| compound | space group | system | functional | tensile surface stress averaged over directions [N/m] |
|---|---|---|---|---|
| FeO4Ru | P2_1/c | (10-1) surface plane, terminated by 2 O, with FeRu beneath | r2SCAN meta-GGA | 1.2 |
| SiV2 | Pnma | (100) surface plane, Si-terminated, with V beneath | r2SCAN meta-GGA | 2.5 |
| Ti3TaC4 | Cmmm | (110) surface, ending in half a plane of Ti over 2 C | r2SCAN meta-GGA | -0.9 |
| 2H-AgNiO2 | P6_3/mmc | (10-10) surface plane, AgO2-terminated, with 2 Ni beneath | r2SCAN meta-GGA | 3.4 |
| B4Rh5Sr2 | Fmmm | (111) surface plane, terminated by half a layer of Rh, with Sr beneath | r2SCAN meta-GGA | 1.5 |
| In3Pu | Pm-3m | (111) surface plane, In3Pu-terminated, with In3Pu beneath | r2SCAN meta-GGA | 0.6 |
| Ba3Ge2N2 | P2_1/m | (001) surface plane, BaGe-terminated, with N beneath | r2SCAN+rVV10 | 0.4 |
| C2TaTi | R-3m | (10-14) surface plane, C2TaTi-terminated, with C2TaTi beneath | r2SCAN meta-GGA | 4.2 |
| Co2HoIn | Pmma | (100) surface plane, terminated by half a layer of Co, with HoCoIn beneath | r2SCAN meta-GGA | 2.1 |
| kesterite Ag2GeS4Zn | I-4 | (110) surface plane, terminated by half a layer of AgZn, with S beneath | r2SCAN meta-GGA | 0.0 |
| MgP4 | P21/c | (100) surface, ending in half a plane of Mg over P | r2SCAN meta-GGA | -0.7 |
| Pd4S | P-42_1c | (101) surface plane, terminated by half a layer of Pd, with Pd beneath | r2SCAN meta-GGA | 0.5 |